Calculated properties

Na₂ZnBr₄ in Pnma, no. 62 was studied in r2SCAN+rVV10, where its average atomic basin volume of sodium from Bader analysis equals 9.5 Å³, its average atomic basin volume of zinc from Bader analysis equals 13.8 Å³ and its average atomic basin volume of bromine from Bader analysis equals 41.6 Å³.
Ir-193 Moessbauer spectrometry of V₄Mo₃Ir in P4/mmm, no. 123 was studied in r2SCAN, where its δIS (Ir, rel. to Ir metal) equals 1.62 mm/s.
Within r2SCAN, HfPt₃Al in C2/m, no. 12 is found to have a calculated bandgap energy of 0.00 eV.
Sr₆RhAg₂ in P2₁/c, no. 14 was studied in r2SCAN, where its E_form equals -0.20 eV atom⁻¹.